DFT results

Task: estimate the r2SCAN result for Au1 Pt1 Zn4 (C2/m).
Answer: volume 17.4 Å^3/atom

Task: estimate the r2SCAN result for Cr2 Ni1 Rh2 (C2/m).
Answer: volume 12.9 Å^3/atom

Task: estimate the r²SCAN+U result for CsFe(CO3)2 (R-3).
Answer: volume 14.1 Å^3/atom

Q: What does r2SCAN give for Cr3 Rh7 (C2/m)?
A: The volume is 13.6 Å^3/atom.